| Crystal | Space group | Functional | Remark | top zone-centre optical mode [1/cm] |
|---|---|---|---|---|
| Br4 Cr1 Li1 | P2/m, no. 10 | r²SCAN+U+rVV10 | without LO-TO splitting | 320 |
| BiRhTe | P213 | r2SCAN meta-GGA | without LO-TO splitting | 197 |
| RbZr2(AsO4)3 | R-3c | r2SCAN meta-GGA | without LO-TO splitting | 1009 |
| Ti2Ni-type Hf2Rh | - | r2SCAN meta-GGA | has imaginary modes; without LO-TO splitting | 158 |
| BaSe3 (barium triselenide) | P-421m, no. 113 | r²SCAN+rVV10 | without LO-TO splitting | 253 |
| weberite-type Ag2NiCrF7 | - | r²SCAN+U | without LO-TO splitting | 596 |
| As2S5 (arsenic(V) sulfide) | Fdd2, no. 43 | r²SCAN+rVV10 | without LO-TO splitting | 507 |
| La1 Pt2 Si1 Sn1 | P4/nmm, no. 129 | r2SCAN meta-GGA | has imaginary modes; without LO-TO splitting | 366 |